DFT results

1. ScZnGa5 (P4/mmm, tetragonal), neutral boron interstitial, 28-atom host supercell: HSEsol N(E) within ~0.4 eV of E_F 0.296 states/eV per atom
2. GeSi6C (R3m, rhombohedral): r2SCAN meta-GGA N(E) within ~0.2 eV of E_F 0.037 states/eV per atom